## WIn₆O₁₂ (R-3, No. 148), +0.8% biaxial strain in the (10-10) plane
DD-RSH-CAM results
theoretical electronic band gap: 4.35 eV

## InKTe (Cmcm, No. 63)
PBEsol results
Voigt–Reuss–Hill shear modulus: 11.56 GPa
Hill Young's modulus EH: 29.30 GPa
Poisson's ratio from the Hill-averaged bulk and shear moduli: 0.268
longitudinal wave velocity of the polycrystalline aggregate: 2.898 km/s
transverse wave speed cT in a polycrystalline solid: 1.632 km/s
θD^el: 163.8 K

## SnCdPb₂Se₂S₂ (Pm, No. 6), -0.8% biaxial strain in the (100) plane
r2SCAN results
maximum distance from Pb to its first-shell neighbors: 3.153 Å
relative change in the (100) interplanar spacing: 0.800 %

## ZnCr₂N (P6₃/mmc, No. 194)
r2SCAN results
volume: 10.6 Å3/atom

## SbTiO₃ (R3m, No. 160)
MACE-MPA-0 (machine-learned potential) results
lowest zone-centre optic mode frequency (negative when imaginary): 133.1 cm⁻¹

## RuCoTi₂Ge₂ (Pmc2₁, No. 26)
r²SCAN+rVV10 results
theoretical electronic band gap: 0.00 eV

## TiRh6Al5 (Cmmm)
PET-OMat-S (machine-learned potential) results
lowest zone-centre optic mode frequency (negative when imaginary): 125.7 cm⁻¹

## ZrHf₃O₈ (Cmmm, No. 65)
HSE06 results
remark: doubtful: it includes the strain energy of another functional's geometry
ΔHf: -3.56 eV per atom

## HfZnGa2 (P4/mmm)
MACE-MPA-0 (machine-learned potential) results
incompressibility: 129 GPa

## GaSe₂ (P1, No. 1)
HSE06 results
θD^el: 180.7 K

## In₄SiO₈ (C2/m, No. 12), on the lattice of Y4SiO8
r2SCAN results
theoretical electronic band gap: 1.32 eV

## ZnMnPbF₆ (P312, No. 149)
WC results
total magnetic moment per atom: 0.56 Bohr magnetons per atom